Nb₆CN₂ [P-31m] was studied in PET-OMat-S (machine-learned potential), where its bulk modulus equals 232 GPa.

Within rev-vdW-DF2, La₄Pd₄ZnSn₃ [Pm] is found to have a density of states within about 0.4 eV of the Fermi level of 0.618 states/eV per atom.

The neutral N interstitial in Sr₂MgZn₄Si₃ [P-4m2] (30-atom host supercell, chemical potentials taken from the elemental phases) was studied in r2SCAN+SOC (remark: doubtful: it includes the strain energy of another functional's geometry), where its defect formation energy equals -0.10 eV.

A Pt dopant on a Ta site in TaAs [I4₁md] (on 1 of 18 sublattice sites) was studied in HSE06 (remark: doubtful: it includes the strain energy of another functional's geometry), where its substitution energy equals 3.01 eV.

Within HSE06, a neutral Pb-on-Se antisite in Pb7S2Se2Te3 [P-1] (28-atom cell, from the pure elements) (remark: doubtful: it includes the strain energy of another functional's geometry) is found to have a defect formation energy of 3.02 eV.

Ba2Pt3 [Cmce] was studied in HSE06, where its computed band gap equals 0.00 eV.

Within PBEsol, a Mn dopant on a Co site in Co₂Al₃ [I4/mmm] (on 1 of 10 sublattice sites) is found to have a substitution energy of 0.66 eV.

Ru substituting for Ga in zinc-blende GaN [F-43m] (1 in 16) was studied in PBEsol, where its substitution energy equals 4.75 eV.

Within PET-OMat-S+D3(BJ) (machine-learned potential), a neutral In-on-Hf antisite (site 1 of 2) in CuInHf2O6 [R3] (40-atom cell, from the pure elements) is found to have a defect formation energy of 5.78 eV.

A neutral Li vacancy in Li₂BaAs₂ [I4/mmm] (45-atom host supercell, chemical potentials taken from the elemental phases) was studied in r2SCAN (remark: doubtful), where its defect formation energy equals 1.48 eV.

Within LDA, the (100) surface of Ag₅Se₂S [Imm2] (film 6.6 angstroms in thickness) is found to have a computed band gap of 0.00 eV.

NbRh [P4/mmm] was studied in HSE06, where its density of states within about 0.4 eV of the Fermi level equals 0.686 states/eV per atom.

Within r2SCAN, LiCu₂TaS₄ [P-42m] is found to have a volume of 23.0 Å³ per atom.

Within HSE06, a Ca dopant on a Mg site in zincblende MgSe (on 1 of 27 sublattice sites) is found to have a computed widest gap near the Fermi level of 3.636 eV and a computed gap between filled and empty levels of 3.636 eV. Experiment gives undoped MgSe (zincblende, F-43m) a band gap of 4.0 eV.

Within HSE06, Se [Pm-3m] is found to have a computed band gap of 0.00 eV. As measured, Se (hexagonal (grey, metallic), P3121) has a band gap of 1.79 eV (300 K).

A Be dopant on a Si site in hexagonal WSi₂ (on 1 of 18 sublattice sites) was studied in HSE06 (remark: doubtful: it includes the strain energy of another functional's geometry), where its substitution energy equals -0.42 eV.